Calculated properties

r2SCAN+rVV10 predicts that a substrate-free ZrO2 film with a thickness of 6 cation layers, cut parallel to the (010) plane of the polar Pca21 crystal (P ∥ c, bare 2×1 slab cell, 1 La-for-Zr substitution(s) and 1 H interstitial(s) per 54 Å², dopants in the cation layer just below the surface) (remark: this method missed its lab check; the doped film is only metastable with the dopants in the middle) has a ΔE_seg referenced to the film's central layers (negative if exothermic) of -0.500 eV per La.
one-shot HSE06 on r2SCAN+rVV10 orbitals and geometries predicts that a vacuum-separated Hf0.5Zr0.5O2 (101) slab containing 6 cation planes and constructed from the tetragonal structure (space group P42/nmc) (indexed on a 3.6 × 3.6 × 5.2 Å cell, Hf and Zr in alternate planes, with 2 H2O taken up on each face, doped with 2 La for Hf and 1 O vacancy per 45 Å² cell, dopants in the outermost cation layer at the face with the higher vacuum level before doping) (remark: the same calculation in r2SCAN+rVV10 missed its lab check; includes a lasting rearrangement of the host; the doped film is only metastable with the dopants in the middle) has a ΔE_seg referenced to the film's central layers (negative if exothermic) of -0.529 eV per La.
LDA on r2SCAN+rVV10 geometries gives an unsupported 6-cation-layer HfO2 (111) slab cleaved from the monoclinic P21/c phase (unpassivated, 49 Å² cell containing 2 La_Hf and 1 oxygen vacancy, dopants in the first cation layer at the surface) (remark: the same calculation in r2SCAN+rVV10 missed its lab check) a ΔE_seg referenced to the film's central layers (negative if exothermic) of -1.653 eV per La.